Formula	Space group	System	Functional	Result
V₄W₂Al₃	P1̄, #2	-	r2SCAN	distance between nearest vanadium atoms 2.58 Å; V–Al nearest-neighbor distance 2.60 Å; V–W nearest-neighbor distance 2.62 Å; distance between nearest aluminum atoms 2.64 Å
Sr3PdIn3Ge2	P-62m	-	r2SCAN	ε2^inter(0.5 eV) 25; ε2^inter(0.75 eV) 18; ε2^inter(1 eV) 21; ε2^inter(1.25 eV) 27; ε2^inter(1.5 eV) 28; ε2^inter(2 eV) 25
Th₂H₂Se₃	Immm, #71	-	HSE06	computed smallest direct gap 1.87 eV; computed band gap with SOC 1.48 eV; computed SOC-corrected minimum direct gap 1.84 eV
SrNi₂Zn	R3̄m, #166	-	r2SCAN	width of the hyperbolic frequency range 0.00 eV; mean ε2 over 800–2500 nm (interband only, no Drude term) 18
SrAgGe₂	P2₁/m, #11	-	r2SCAN	mean Bader atomic volume of strontium 19.7 Å3; mean Bader atomic volume of silver 22.9 Å3; mean Bader atomic volume of germanium 24.9 Å3
Rh₄PdBe₅	P4/mmm, #123	-	r2SCAN	unscreened Drude ħω_p 7.28 eV; smallest principal Drude plasma energy ħω_p 6.07 eV; position of the lowest plasmon resonance 23.01 eV; −Re(ε)/Im(ε) at a wavelength of 633 nm 0.79; solar absorptance αs (opaque) 30 %; visible light transmission (VLT) through a 10 nm film 40 %
CrNi6Zn	P4/mmm	-	r2SCAN	magnetic moment on the chromium atom 2.33 μB
C2H6CdO6	P21/c	-	r2SCAN+rVV10	H–O nearest-neighbor distance 0.98 Å; H–C nearest-neighbor distance 1.10 Å; C–O nearest-neighbor distance 1.26 Å; Cd–O nearest-neighbor distance 2.26 Å
NbCo₄Ni	F4̄3m, #216	-	r2SCAN	unscreened Drude ħω_p 3.57 eV; position of the lowest plasmon resonance 9.58 eV; solar absorptance αs (opaque) 37 %; visible light transmission (VLT) through a 10 nm film 16 %; mean ε2 over 800–2500 nm (interband only, no Drude term) 59
YIrCu₄	F4̄3m, #216	-	r2SCAN	Fermi-level density of states g(EF) in the presence of SOC 0.65 per eV per atom; cohesive energy with SOC 4.56 eV per atom
Pd₁₅AgSn₄	P4/mmm, #123	119Sn Mössbauer spectroscopy	r2SCAN	average isomer shift relative to CaSnO₃ or SnO₂ 1.65 mm/s
VPd₅Pt₄	C2/m, #12	-	r2SCAN	bulk modulus 218 GPa
Sr₅Au₄Sn	P4/mmm, #123	-	r2SCAN	CIE L* 75; CIE 1976 a* coordinate 3; color parameter b* 25; C* value in CIELAB color space 25
La₂Co₄AlGe₃	P4̄m2, #115	-	r2SCAN	EFG Vzz (La) 4.45 ×10²¹ V/m²; lanthanum electric field gradient (EFG) asymmetry parameter 0.52; La NQCC (absolute value) 22.2 MHz; highest NQR transition frequency for La 4.62 MHz; EFG Vzz (Al) -2.11 ×10²¹ V/m²; aluminum electric field gradient (EFG) asymmetry parameter 0.01
LiAc(CN₂)₂	P2₁/m, #11	-	HSE06	computed smallest direct gap 4.55 eV; computed band gap with SOC 4.47 eV; computed SOC-corrected minimum direct gap 4.56 eV
ScTe4	P4/mcc	-	r2SCAN+rVV10	modulus of rigidity (G) 20.9 GPa; Young modulus 50.8 GPa; negative ratio of transverse to axial strain 0.22; density 5.91 g/cm3; bulk modulus under hydrostatic loading 29.0 GPa; A^U 1.2
KGdNiO₃	Cmcm, #63	-	r2SCAN+U	average partial charge on potassium by Bader partitioning 0.85 e; average partial charge on gadolinium by Bader partitioning 2.08 e; average partial charge on nickel by Bader partitioning 1.11 e; average partial charge on oxygen by Bader partitioning -1.35 e
Dy₄O₄Se₃	Amm2, #38	-	r2SCAN	me* along a 0.080 m₀; electron m* (∥ b) 1.8 m₀; effective electron mass in the c direction 5.2 m₀
LiPrO₂	P2₁/c, #14	-	r2SCAN	Pugh's ratio B/G 1.85; speed of longitudinal sound waves 5.75 km s⁻¹; vt 3.22 km s⁻¹; average sound speed v_avg 3.58 km s⁻¹; Debye temp. 457 K; minimum lattice contribution to the thermal conductivity 1.2 W/(m K)
AgNiGaF₆	P3̄1c, #163	-	r2SCAN+U	in-plane (ab) hole effective mass 7.7 m₀; hole mass parallel to the c-axis 4.6 m₀
Ba₃Cu₂Au₄	C2/m, #12	-	r2SCAN	ε2^inter(0.5 eV) 26; ε2^inter(0.75 eV) 26; ε2^inter(1 eV) 12; ε2^inter(1.25 eV) 11; ε2^inter(1.5 eV) 14; ε2^inter(2 eV) 12
PtAu₅	Cmmm, #65	-	r2SCAN	ρλ along the worst axis 12.7 ×10⁻¹⁶ Ω m²
CaAs₂	Pnma, #62	-	r2SCAN	ε2^inter(0.5 eV) 7.1; ε2^inter(0.75 eV) 6.7; ε2^inter(1 eV) 8.5; ε2^inter(1.25 eV) 6.8; ε2^inter(1.5 eV) 7.5; ε2^inter(2 eV) 9.6
YNbAsO	P4/nmm, #129	-	r2SCAN	EFG Vzz (Y) 6.06 ×10²¹ V/m²; yttrium electric field gradient (EFG) asymmetry parameter 0.00; EFG Vzz (Nb) 4.50 ×10²¹ V/m²; niobium electric field gradient (EFG) asymmetry parameter 0.00; Nb NQCC (absolute value) 34.8 MHz; highest NQR transition frequency for Nb 5.80 MHz